{"formula": "Nb2Zn3Ga", "sg": "R-3m", "case": "Hf_Nb defect, substituted fraction x = 1/8", "xc": "MS1", "N(E) within ~0.4 eV of EF [states/eV per atom]": 0.447}
{"formula": "InAlPAs", "sg": "Pmm2", "xc": "PET-OMat-S (machine-learned potential)", "cell volume per atom [A^3/atom]": 24.9}
{"formula": "Pt", "sg": "I4/mmm", "case": "Lu_Pt defect, substituted fraction x = 1/36", "xc": "PET-OMAD-S (machine-learned potential)", "ΔE_sub [eV]": -3.09}
{"formula": "Ba2Ag4Sn3Bi", "sg": "P-4m2", "case": "Ag_Sn^0 defect (5-fold site), 30-atom simulation cell, with respect to the elemental phases", "xc": "DFT (LDA)", "remark": "doubtful: it includes the strain energy of another functional's geometry", "E_f [eV]": 1.25}
{"formula": "Ta2AlC MAX phase", "case": "Be_Al defect, doped with 12.5% beryllium", "xc": "TM", "N(E) within ~0.4 eV of EF [states/eV per atom]": 0.306}
{"formula": "AgNCO", "sg": "R-3", "case": "B_N defect, substituted fraction x = 1/12", "xc": "DFT (r2SCAN)", "remark": "doubtful: the cell isn't fully relaxed", "total magnetization of the cell [μ_B]": 2, "maximum spin magnetic moment on a single atom [μ_B]": 0.547}
{"formula": "ramsdellite TiO2", "case": "Ge_O defect (site 2 of 2), substituted fraction x = 1/16", "xc": "r2SCAN+rVV10", "calculated largest gap near EF [eV]": 2.043, "calculated E_gap (HOMO-LUMO) [eV]": 0.000, "lab value": "undoped TiO2 (phase not stated): band gap 3.2 eV (pure)"}
{"formula": "TiTa5Al2C4", "sg": "P-3m1", "case": "Sc_Ta defect (site 2 of 3), substituted fraction x = 1/20", "xc": "hybrid DFT (HSE06)", "N(E) within ~0.4 eV of EF [states/eV per atom]": 0.243}
{"formula": "CoAu5In2", "sg": "Pm", "xc": "DFT (r2SCAN)", "total magnetic moment per atom [Bohr magnetons per atom]": 0.24}
{"formula": "fcc Ag", "case": "Pb_Ag defect, substituted fraction x = 1/27", "xc": "DFT (LDA)", "remark": "doubtful: it includes the strain energy of another functional's geometry", "ΔE_sub [eV]": 0.45}
{"formula": "Ta2NbW9", "sg": "Immm", "xc": "r2SCAN+SOC", "cell volume per atom [A^3/atom]": 16.3}
{"formula": "SrCa2Mg3O6", "sg": "C2/m", "xc": "DFT-PBEsol", "cell volume per atom [A^3/atom]": 12.2}
{"formula": "Cd3SnSe4", "sg": "I-42m", "case": "Li_Sn defect, substituted fraction x = 1/4", "xc": "DFT-PBEsol", "ΔE_sub [eV]": -2.02}
{"formula": "L12 NbIr3", "xc": "M11-L", "N(E) within ~0.4 eV of EF [states/eV per atom]": 0.295}
{"formula": "TiCoPtGa", "sg": "I-4m2", "case": "(100) surface, 7.7 Å film", "xc": "DFT (r2SCAN)", "workfunction [eV]": 4.28}
{"formula": "ordered Sn0.6Ge0.4", "sg": "Cm", "case": "Sb_Sn defect (site 6 of 6), substituted fraction x = 1/18", "xc": "PET-MAD-S 1.6 (machine-learned potential)", "ΔE_sub [eV]": 0.03}
{"formula": "Y3Al(311) surface", "sg": "Pm-3m", "case": "film 8.5 angstroms in thickness", "xc": "r2SCAN+SOC", "N(E) within ~0.2 eV of EF [states/eV per atom]": 1.256}
{"formula": "Y8RuIrSe6", "sg": "Immm", "xc": "vdW-DF", "N(E) within ~0.4 eV of EF [states/eV per atom]": 0.595}
{"formula": "Hf5TeSe7", "sg": "Cm", "xc": "MACE-MPA-0 (machine-learned potential)", "VRH shear modulus G [GPa]": 32.81, "E_Hill [GPa]": 81.80, "ω_max(Γ) of the simulation cell [1/cm]": 206.3, "mixing energy relative to Hf5Te8 and Hf5Se8 in the C2/m structure [meV per atom]": 8.383, "Poisson's ratio (Voigt–Reuss–Hill average)": 0.247, "isotropic aggregate VP [km s⁻¹]": 3.432}
{"formula": "CoAuCuSn3", "sg": "P-3m1", "case": "Fe_Cu defect, substituted fraction x = 1/6", "xc": "DFT (LDA)", "remark": "doubtful: it includes the strain energy of another functional's geometry", "ΔE_sub [eV]": 0.39}
{"formula": "B2 ScZn", "sg": "Pm-3m", "case": "(110) surface, 14.0 Å film", "xc": "DFT (r2SCAN)", "N(E) within ~0.2 eV of EF [states/eV per atom]": 0.967}
{"formula": "ordered Hf0.25Zr0.25Ti0.5Si2", "sg": "Pmm2", "xc": "DFT (r2SCAN)", "unit cell dimension a [Å]": 3.602, "lattice constant b [Å]": 3.615, "c [Å]": 14.11}
{"formula": "BeO", "sg": "P6_3/m", "case": "H_i^0 defect, calculated in a cell of 36 atoms", "xc": "mBEEF", "total magnetization of the cell [μ_B]": 1, "maximum spin magnetic moment on a single atom [μ_B]": 0.392}
{"formula": "Ba5Au2O8", "sg": "I4/mmm", "case": "Zn_Au defect, substituted fraction x = 1/4", "xc": "DFT-PBEsol", "total magnetization of the cell [μ_B]": 0.959, "maximum spin magnetic moment on a single atom [μ_B]": 0.162}